Ba$_2$Au$_4$SnGe$_3$ [P$\bar{4}$m2, #115]
functional: r2SCAN meta-GGA
nearest-neighbour bond length d(Au–Ge): 2.62 Å
nearest-neighbour bond length d(Au–Sn): 2.77 Å
nearest-neighbour bond length d(Ba–Au): 3.51 Å

Ca$_2$ZnAl$_2$ [Immm, #71]
functional: r2SCAN meta-GGA
nearest-neighbour bond length d(Zn–Al): 2.60 Å
nearest-neighbour bond length d(Ca–Al): 3.23 Å

C18H24N6NiS4 [C2]
functional: r²SCAN+rVV10
nearest-neighbour bond length d(N–H): 1.01 Å
nearest-neighbour bond length d(H–C): 1.08 Å
nearest-neighbour bond length d(N–C): 1.31 Å
shortest C–C distance: 1.37 Å
nearest-neighbour bond length d(C–S): 1.71 Å
nearest-neighbour bond length d(N–Ni): 1.89 Å

TiTa$_2$Mn$_3$ [P4/mmm, #123]
functional: r2SCAN meta-GGA
nearest-neighbour bond length d(Ta–Mn): 2.61 Å
nearest-neighbour bond length d(Ti–Mn): 2.61 Å

C$_{11}$H$_4$O$_3$S$_2$ [P2$_1$, #4]
functional: r²SCAN+rVV10
nearest-neighbour bond length d(C–H): 1.08 Å
nearest-neighbour bond length d(C–O): 1.22 Å
shortest C–C distance: 1.39 Å
nearest-neighbour bond length d(C–S): 1.69 Å

BaSnP$_2$ [I$\bar{4}$2d, #122]
functional: r²SCAN+rVV10
nearest-neighbour bond length d(Sn–P): 2.50 Å
nearest-neighbour bond length d(Ba–P): 3.22 Å

tetragonal Mo$_2$NiB$_2$
functional: r2SCAN meta-GGA
shortest B–B distance: 1.80 Å
nearest-neighbour bond length d(Ni–B): 2.29 Å
nearest-neighbour bond length d(Mo–B): 2.32 Å

CuAu$_8$Si$_2$ [Immm, #71]
functional: r2SCAN meta-GGA
nearest-neighbour bond length d(Au–Si): 2.48 Å
nearest-neighbour bond length d(Cu–Au): 2.80 Å

RaTiGe3O9 [P-6c2]
functional: r2SCAN meta-GGA
nearest-neighbour bond length d(Ge–O): 1.73 Å
nearest-neighbour bond length d(Ti–O): 1.95 Å
nearest-neighbour bond length d(Ra–O): 2.86 Å

Rb$_2$SiTe$_3$ [C2/m, #12]
functional: r²SCAN+rVV10
nearest-neighbour bond length d(Si–Te): 2.46 Å
nearest-neighbour bond length d(Rb–Te): 3.58 Å

Sr$_2$IrAuN [P4/mmm, #123]
functional: r2SCAN meta-GGA
nearest-neighbour bond length d(Ir–N): 1.88 Å
nearest-neighbour bond length d(Sr–N): 2.71 Å
nearest-neighbour bond length d(Sr–Au): 3.30 Å

CrFe$_5$Ni$_6$ [C2/m, #12]
functional: r2SCAN meta-GGA
shortest Ni–Ni distance: 2.50 Å
nearest-neighbour bond length d(Cr–Fe): 2.51 Å
shortest Fe–Fe distance: 2.51 Å
nearest-neighbour bond length d(Fe–Ni): 2.51 Å

La$_6$GeAs$_3$Cl$_2$ [C2/m, #12]
functional: r²SCAN+rVV10
nearest-neighbour bond length d(La–As): 2.99 Å
nearest-neighbour bond length d(La–Ge): 3.03 Å
nearest-neighbour bond length d(La–Cl): 3.12 Å

BaNi$_4$As$_2$ [R$\bar{3}$m, #166]
functional: r2SCAN meta-GGA
nearest-neighbour bond length d(Ni–As): 2.33 Å
nearest-neighbour bond length d(Ba–As): 3.27 Å

RbKSn$_2$As$_2$ [P3m1, #156]
functional: r²SCAN+rVV10
nearest-neighbour bond length d(Sn–As): 2.72 Å
nearest-neighbour bond length d(K–As): 3.28 Å
nearest-neighbour bond length d(Rb–As): 3.40 Å

HfTi$_6$Bi [Amm2, #38]
functional: r2SCAN meta-GGA
shortest Ti–Ti distance: 2.80 Å
nearest-neighbour bond length d(Hf–Ti): 2.85 Å
nearest-neighbour bond length d(Ti–Bi): 2.94 Å

Ca$_3$Mg$_2$Al$_7$ [R$\bar{3}$m, #166]
functional: r2SCAN meta-GGA
shortest Al–Al distance: 2.77 Å
nearest-neighbour bond length d(Mg–Al): 2.85 Å
nearest-neighbour bond length d(Ca–Al): 3.24 Å
nearest-neighbour bond length d(Ca–Mg): 3.29 Å

Ca$_2$RhAu [P4/mmm, #123]
functional: r2SCAN meta-GGA
nearest-neighbour bond length d(Ca–Rh): 2.96 Å
nearest-neighbour bond length d(Ca–Au): 3.12 Å

LaRhPb [P$\bar{6}$2m, #189]
functional: r2SCAN meta-GGA
nearest-neighbour bond length d(Rh–Pb): 2.86 Å
nearest-neighbour bond length d(La–Rh): 3.13 Å

CsKIBr [R3m, #160]
functional: r²SCAN+rVV10
nearest-neighbour bond length d(K–Br): 3.35 Å
nearest-neighbour bond length d(K–I): 3.50 Å
nearest-neighbour bond length d(Cs–Br): 3.60 Å

Li$_6$Mg$_3$Zn [P2$_1$/m, #11]
functional: r2SCAN meta-GGA
nearest-neighbour bond length d(Li–Zn): 2.70 Å
shortest Li–Li distance: 2.81 Å
nearest-neighbour bond length d(Li–Mg): 2.85 Å

NbSeSCl$_2$ [P$\bar{1}$, #2]
functional: r²SCAN+rVV10
nearest-neighbour bond length d(Se–S): 2.15 Å
nearest-neighbour bond length d(Nb–S): 2.48 Å
nearest-neighbour bond length d(Nb–Cl): 2.58 Å

BaCrTe$_3$ [Pbcm, #57]
functional: r²SCAN+rVV10
nearest-neighbour bond length d(Cr–Te): 2.75 Å
shortest Te–Te distance: 3.23 Å
nearest-neighbour bond length d(Ba–Te): 3.39 Å

TiCuSn$_4$ [P4/mcc, #124]
functional: r2SCAN meta-GGA
shortest Cu–Cu distance: 2.76 Å
shortest Ti–Ti distance: 2.76 Å
nearest-neighbour bond length d(Cu–Sn): 2.88 Å

Ca7SBr12 [R-3]
functional: r²SCAN+rVV10
nearest-neighbour bond length d(Ca–Br): 2.86 Å
nearest-neighbour bond length d(Ca–S): 2.91 Å

Sc$_2$CoGaC [P4/mmm, #123]
functional: r2SCAN meta-GGA
nearest-neighbour bond length d(Co–C): 1.87 Å
nearest-neighbour bond length d(Sc–C): 2.25 Å
nearest-neighbour bond length d(Sc–Ga): 2.93 Å

Sr$_2$Pb$_3$SnSe$_6$ [C2/m, #12]
functional: r²SCAN+rVV10
nearest-neighbour bond length d(Sn–Se): 3.03 Å
nearest-neighbour bond length d(Pb–Se): 3.07 Å
nearest-neighbour bond length d(Sr–Se): 3.07 Å

TlCrAsO$_6$ [C2, #5]
functional: r2SCAN meta-GGA
nearest-neighbour bond length d(As–O): 1.81 Å
nearest-neighbour bond length d(Cr–O): 1.82 Å
nearest-neighbour bond length d(Tl–O): 2.26 Å

LaAl3Br12 [P3121]
functional: r²SCAN+rVV10
nearest-neighbour bond length d(Al–Br): 2.26 Å
nearest-neighbour bond length d(La–Br): 3.00 Å

Au14InSn [P4/mmm]
functional: r2SCAN meta-GGA
shortest Au–Au distance: 2.90 Å
nearest-neighbour bond length d(Au–In): 2.94 Å
nearest-neighbour bond length d(Au–Sn): 2.96 Å

Sr$_2$ZnAl$_3$ [Pmm2, #25]
functional: r2SCAN meta-GGA
nearest-neighbour bond length d(Zn–Al): 2.65 Å
shortest Al–Al distance: 2.69 Å
nearest-neighbour bond length d(Sr–Al): 3.37 Å
nearest-neighbour bond length d(Sr–Zn): 3.38 Å

AgNi₂CoN [P4/mmm]
functional: r2SCAN meta-GGA
nearest-neighbour bond length d(Co–N): 1.88 Å
nearest-neighbour bond length d(Ni–N): 1.92 Å
nearest-neighbour bond length d(Ni–Ag): 2.69 Å